DFT results

Within r2SCAN on HSE06 geometries, a complex of substitutional Nb on the Zr site and a vacant O site in monoclinic zirconium(IV) oxide (charge +2, spin 1/2, on the O site with 3 Zr at a mean 2.09 Å, about C1 symmetry, nucleus: Nb with 6 O at 1.93 to 2.24 Å, part of the defect and with the most spin) (remark: transition-metal guests' couplings missed their lab check; much of the isotropic part may be the PAW potential's error; the PAW potential put a test molecule's isotropic part far off; the orbital term is left out, and may be large; in a test radical the isotropic part was over 25% off the all-electron value) is found to have an A_iso(⁹³Nb) of 110 MHz. Substitutional Nb on the Si site in zincblende Si0.5Ge0.5 (an ordered alloy, charge 0, spin 1/2, about D2d symmetry, nucleus: Nb with 4 Ge at 2.54 Å, part of the defect and with the most spin) was studied in DD-PBE0 on HSE06 geometries (remark: transition-metal guests' couplings missed their lab check; much of the isotropic part may be the PAW potential's error; the PAW potential put a test molecule's isotropic part far off; the orbital term is left out, and may be large), where its A_iso(⁹³Nb) equals -12.9 MHz.